{"compound": "amorphous InGaZnO4 (cooled at 270 K/ps)", "system": "In atom (with a share of the trapped electrons; neighbours O at 2.09, 2.22, 2.27, 2.39 and 2.43 Å; nearest metal In at 2.84 Å; 3.17 Å from the defect) at interstitial H (charge -1; as a hydroxyl; nearest metals Ga at 2.3 Å, Ga at 2.3 Å, Zn at 2.4 Å, Zn at 2.5 Å and In at 3.2 Å)", "method": "HSE06 ΔSCF on r2SCAN geometries", "remark": "not checked against measurements; a learned potential made the glass; metals trap two of the electrons, and in HSE06 such forms are almost never as stable as charge +1; includes a lasting rearrangement of the glass; without the cell's charged background, about 0.2 eV higher per unit of positive charge", "core-electron binding energy shift ΔCEBE of In 3d from the In mean in the defect-free film [eV]": -0.31}